DFT results

r²SCAN predicts that the yttrium silver sulfide Y6AgS4 (Cmcm) has an elastic constant (C44) of 34.5 GPa, an elastic constant (C55) of 46.0 GPa and an elastic constant (C66) of 66.6 GPa.
r²SCAN predicts that intermetallic SrAg3In9 (C2/m) has an elastic constant (C44) of 5.2 GPa, an elastic constant (C55) of 13.5 GPa, an elastic constant (C66) of 7.0 GPa, an elastic constant (C15) of -3.1 GPa, an elastic constant (C25) of 0.7 GPa and an elastic constant (C35) of -1.2 GPa.
r²SCAN predicts that intermetallic Y3Mg4 (I4/mmm) has an elastic constant (C11) of 67.8 GPa, an elastic constant (C12) of 14.7 GPa, an elastic constant (C13) of 35.7 GPa, an elastic constant (C33) of 57.7 GPa, an elastic constant (C44) of 44.6 GPa and an elastic constant (C66) of 21.9 GPa.
r²SCAN predicts that the manganese cobalt silicide MnCoSi2 (P21) has an elastic constant (C46) of 15.8 GPa.
r²SCAN gives intermetallic HfRh8 (I4/mmm) an elastic constant (C11) of 458 GPa, an elastic constant (C12) of 115 GPa, an elastic constant (C13) of 198 GPa, an elastic constant (C33) of 376 GPa, an elastic constant (C44) of 170 GPa and an elastic constant (C66) of 98.1 GPa.
r²SCAN gives Mn2PtAuSb2 (R3m) an elastic constant (C11) of 150 GPa, an elastic constant (C12) of 82.1 GPa, an elastic constant (C13) of 74.6 GPa, an elastic constant (C33) of 155 GPa, an elastic constant (C44) of 27.8 GPa and an elastic constant (C14) of -10.1 GPa.
r²SCAN predicts that intermetallic Nd2MgCu2 (P4/mbm) has an elastic constant (C11) of 74.1 GPa, an elastic constant (C12) of 51.9 GPa, an elastic constant (C13) of 50.6 GPa, an elastic constant (C33) of 74.0 GPa, an elastic constant (C44) of 25.1 GPa and an elastic constant (C66) of 17.9 GPa.
r²SCAN gives intermetallic PdPt2Au9 (P4/mmm) an elastic constant (C11) of 188 GPa, an elastic constant (C12) of 161 GPa, an elastic constant (C13) of 162 GPa, an elastic constant (C33) of 189 GPa, an elastic constant (C44) of 29.2 GPa and an elastic constant (C66) of 30.4 GPa.
r²SCAN gives intermetallic HfWMn (Imma) an elastic constant (C44) of 89.2 GPa, an elastic constant (C55) of 69.9 GPa and an elastic constant (C66) of 80.6 GPa.
r²SCAN predicts that Cu3VTe2S2 (Cmm2) has an elastic constant (C11) of 98.5 GPa, an elastic constant (C12) of 23.7 GPa, an elastic constant (C13) of 23.7 GPa, an elastic constant (C22) of 69.9 GPa, an elastic constant (C23) of 19.7 GPa and an elastic constant (C33) of 73.2 GPa.
r²SCAN gives Mg7H4P6O24 (P-1) an elastic constant (C44) of 66.2 GPa, an elastic constant (C55) of 54.8 GPa, an elastic constant (C66) of 52.6 GPa, an elastic constant (C14) of -10.1 GPa, an elastic constant (C15) of -3.6 GPa and an elastic constant (C16) of 7.5 GPa.
r2SCAN+rVV10 predicts that γ-indium sulfide has an elastic constant (C11) of 120 GPa, an elastic constant (C12) of 44.5 GPa, an elastic constant (C13) of 16.1 GPa, an elastic constant (C33) of 39.3 GPa, an elastic constant (C44) of 11.0 GPa and an elastic constant (C14) of 4.8 GPa.
r²SCAN gives the yttrium gold silicide YAu2Si2 (I4/mmm) an elastic constant (C11) of 190 GPa, an elastic constant (C12) of 69.4 GPa, an elastic constant (C13) of 108 GPa, an elastic constant (C33) of 204 GPa, an elastic constant (C44) of 65.3 GPa and an elastic constant (C66) of 28.4 GPa.
r²SCAN gives wollastonite (calcium metasilicate) (P-1) an elastic constant (C24) of 3.1 GPa, an elastic constant (C25) of -2.3 GPa, an elastic constant (C26) of 2.5 GPa, an elastic constant (C34) of 3.6 GPa, an elastic constant (C35) of 11.4 GPa and an elastic constant (C36) of 2.2 GPa.
r²SCAN predicts that alpha-quartz BeF2 (P3121) has an elastic constant (C11) of 50.2 GPa, an elastic constant (C12) of 9.7 GPa, an elastic constant (C13) of 7.9 GPa, an elastic constant (C33) of 67.2 GPa, an elastic constant (C44) of 34.6 GPa and an elastic constant (C14) of -8.6 GPa.
r²SCAN predicts that intermetallic YSc5 (Cm) has an elastic constant (C11) of 103 GPa, an elastic constant (C12) of 24.9 GPa, an elastic constant (C13) of 28.8 GPa, an elastic constant (C22) of 99.1 GPa, an elastic constant (C23) of 35.9 GPa and an elastic constant (C33) of 96.4 GPa.
r²SCAN gives the samarium magnesium germanide Sm4Mg7Ge6 (C2/m) an elastic constant (C46) of -4.6 GPa.
r²SCAN predicts that the yttrium scandium rhodium silicide Y3Sc3RhSi2 (Amm2) has an elastic constant (C11) of 124 GPa, an elastic constant (C12) of 61.7 GPa, an elastic constant (C13) of 60.0 GPa, an elastic constant (C22) of 139 GPa, an elastic constant (C23) of 47.0 GPa and an elastic constant (C33) of 141 GPa.
r2SCAN+rVV10 predicts that Be2Br3Cl (Cm) has an elastic constant (C11) of 17.5 GPa, an elastic constant (C12) of 4.6 GPa, an elastic constant (C13) of 4.8 GPa, an elastic constant (C22) of 58.9 GPa, an elastic constant (C23) of 4.9 GPa and an elastic constant (C33) of 17.6 GPa.
r²SCAN gives intermetallic PtAu5 (Cmmm) an elastic constant (C11) of 192 GPa, an elastic constant (C12) of 157 GPa, an elastic constant (C13) of 153 GPa, an elastic constant (C22) of 190 GPa, an elastic constant (C23) of 167 GPa and an elastic constant (C33) of 194 GPa.
r²SCAN predicts that La8CoNi2Rh (P2/m) (remark: elastically unstable) has an elastic constant (C46) of 1.2 GPa.
r²SCAN predicts that BaPdIn (C2/m) has an elastic constant (C11) of 46.2 GPa, an elastic constant (C12) of 33.0 GPa, an elastic constant (C13) of 13.7 GPa, an elastic constant (C22) of 69.9 GPa, an elastic constant (C23) of 21.5 GPa and an elastic constant (C33) of 51.7 GPa.
r²SCAN gives intermetallic MnPt5Zn4 (P4/mmm) an elastic constant (C11) of 323 GPa, an elastic constant (C12) of 99.1 GPa, an elastic constant (C13) of 165 GPa, an elastic constant (C33) of 240 GPa, an elastic constant (C44) of 92.0 GPa and an elastic constant (C66) of 63.8 GPa.
r²SCAN gives intermetallic BaGa2Al4 (Cmmm) an elastic constant (C44) of 51.9 GPa, an elastic constant (C55) of 33.8 GPa and an elastic constant (C66) of 48.1 GPa.
r2SCAN+rVV10 predicts that Mo3WTe2Se4S2 (P3m1) has an elastic constant (C11) of 182 GPa, an elastic constant (C12) of 48.6 GPa, an elastic constant (C13) of 11.7 GPa, an elastic constant (C33) of 50.2 GPa, an elastic constant (C44) of 15.9 GPa and an elastic constant (C14) of -0.2 GPa.
r²SCAN gives Zr3Ni2RuGa3 (P-62m) an elastic constant (C11) of 268 GPa, an elastic constant (C12) of 115 GPa, an elastic constant (C13) of 111 GPa, an elastic constant (C33) of 218 GPa and an elastic constant (C44) of 83.7 GPa.
r²SCAN gives intermetallic ScMg5Ga6 (Immm) an elastic constant (C11) of 107 GPa, an elastic constant (C12) of 46.8 GPa, an elastic constant (C13) of 21.5 GPa, an elastic constant (C22) of 97.4 GPa, an elastic constant (C23) of 50.8 GPa and an elastic constant (C33) of 103 GPa.
r2SCAN+U predicts that the strontium vanadium oxide SrV4O10 (P-1) has an elastic constant (C11) of 195 GPa, an elastic constant (C12) of 99.1 GPa, an elastic constant (C13) of 60.8 GPa, an elastic constant (C22) of 255 GPa, an elastic constant (C23) of 68.4 GPa and an elastic constant (C33) of 105 GPa.
r²SCAN predicts that the chromium palladium selenide CrPd5Se (P4/mmm) has an elastic constant (C11) of 192 GPa, an elastic constant (C12) of 128 GPa, an elastic constant (C13) of 126 GPa, an elastic constant (C33) of 184 GPa, an elastic constant (C44) of 58.1 GPa and an elastic constant (C66) of 63.5 GPa.
r²SCAN predicts that ScSe2 (C2/m) has an elastic constant (C11) of 62.1 GPa, an elastic constant (C12) of 20.4 GPa, an elastic constant (C13) of 20.4 GPa, an elastic constant (C22) of 96.4 GPa, an elastic constant (C23) of 17.6 GPa and an elastic constant (C33) of 155 GPa.
r²SCAN predicts that V5Mn4Ga (P4/mmm) has an elastic constant (C11) of 170 GPa, an elastic constant (C12) of 38.7 GPa, an elastic constant (C13) of 72.3 GPa, an elastic constant (C33) of 156 GPa, an elastic constant (C44) of 89.2 GPa and an elastic constant (C66) of 88.8 GPa.
r²SCAN gives intermetallic Sc6Pt5Al (P2/m) an elastic constant (C11) of 205 GPa, an elastic constant (C12) of 115 GPa, an elastic constant (C13) of 96.3 GPa, an elastic constant (C22) of 161 GPa, an elastic constant (C23) of 97.0 GPa and an elastic constant (C33) of 179 GPa.